{"compound": "LaAlInN3", "space_group": "P3m1", "method": "DFT (PBEsol)", "directionally averaged hole effective mass (harmonic mean) [m_e]": 0.657, "VRH shear modulus G [GPa]": 43.11, "Hill Young's modulus E_H [GPa]": 118.9, "C11 [GPa]": 220.1, "C12 [GPa]": 147.9}
{"compound": "PaOBr3", "space_group": "C2/m", "system": "[100], [010] shear strain component = +3.6%", "method": "DFT (LDA)", "remark": "doubtful", "directionally averaged hole effective mass (harmonic mean) [m_e]": 2.013}
{"compound": "In2PBr", "space_group": "P-6m2", "method": "DFT (PBEsol)", "directionally averaged hole effective mass (harmonic mean) [m_e]": 0.896}
{"compound": "ordered Ge0.5Si2.5N4", "space_group": "Pm", "system": "+1.5% biaxial strain parallel to (001)", "method": "DFT (PBEsol)", "directionally averaged hole effective mass (harmonic mean) [m_e]": 1.037, "strain-induced change in total energy [meV atom⁻¹]": 6.398, "avg. in-plane stress (+ = tension) [GPa]": 6.341}